Simulation summary

Task: estimate the DFT (PBEsol) result for Ta2Ru in P-3m1.
Answer: energy of formation -0.28 eV per atom

Q: What does HSE06 hybrid DFT give for LiAlI4 in I-4 (-1.5% biaxial strain in the (100) plane)?
A: The volume is 42.9 Å³ per atom.

Q: What does r2SCAN meta-GGA give for orthorhombic CuCd2Ti6 in Fmmm (+2.25% uniaxial strain along [010], other dimensions held)?
A: The calculated band gap is 0.00 eV.

Q: What does HSE06 hybrid DFT give for orthorhombic CuAuCa in Imm2?
A: The volume is 20.9 Å³ per atom.

Task: estimate the BEEF-vdW result for RuRhPt2 in P4/mmm.
Answer: elastic Debye temperature 359.7 K

Task: estimate the PET-OMAD-S (machine-learned potential) result for orthorhombic ZrSc2N3 in Immm.
Answer: energy of formation -2.10 eV per atom

Q: What does Hartree-Fock give for rhombohedral ordered ZnSe0.4Te0.6 in R3m?
A: The calculated smallest direct gap is 7.116 eV.

Task: estimate the r2SCAN meta-GGA result for monoclinic Ga2Na2S3Se in C2 (remark: without LO-TO splitting).
Answer: top optical phonon 371 cm⁻¹

Task: estimate the MACE-MPA-0 (machine-learned potential) result for TiRuAgPt in Pmmm.
Answer: shear modulus (Hill average) 74.56 GPa, Young's modulus (Hill average) 197.7 GPa, Poisson's ratio (Hill average) 0.326, longitudinal speed of sound in a polycrystal 4.857 km/s, transverse speed of sound in a polycrystal 2.470 km/s and elastic Debye temperature 331.6 K

Q: What does PET-OMAD-S (machine-learned potential) give for tetragonal ZnBAlS4 in I-4?
A: The lowest optical phonon at the zone centre (negative if imaginary) is 117.5 cm⁻¹, the mean lattice thermal conductivity at 300 K is 11.38 W/(m K), the lattice thermal conductivity across the c axis at 300 K is 10.19 W/(m K), the lattice thermal conductivity along the c axis at 300 K is 13.77 W/(m K) and the mean lattice thermal conductivity at 300 K with a single isotope of each element is 11.65 W/(m K).

Q: What does TPSS give for cubic ordered PdAl0.75In1.25 in P-43m (remark: doubtful: it includes the strain energy of another functional's geometry)?
A: The energy of mixing from PdAl2 and PdIn2 in the Fm-3m structure is 57.07 meV/atom.

Task: estimate the MACE-MPA-0 (machine-learned potential) result for cubic ZnAuPdSc in F-43m.
Answer: shear modulus (Hill average) 15.17 GPa, Young's modulus (Hill average) 43.38 GPa, elastic constant C11 104.0 GPa, elastic constant C12 101.3 GPa, elastic constant C44 44.34 GPa and Poisson's ratio (Hill average) 0.429